Computed values

gaseous Al(CH3CH(CH3)O)(C2H5)2, 10 Pa in 100 Pa of N2 by unimolecular rate theory on CCSD(T)//PBE0-D3(BJ) (remark: the same calculation in ωB97M-V missed its lab check on main-group rates) => log10 k_uni (k_uni in s⁻¹, summed over all one-step decomposition channels) at 100 °C -9.4, log10 k_uni (k_uni in s⁻¹, summed over all one-step decomposition channels) at 200 °C -4.7, log10 k_uni (k_uni in s⁻¹, summed over all one-step decomposition channels) at 300 °C -1.5, log10 k_uni (k_uni in s⁻¹, summed over all one-step decomposition channels) at 400 °C 0.7, temperature at which the total single-step unimolecular decomposition rate constant reaches 0.01 s⁻¹ 285 °C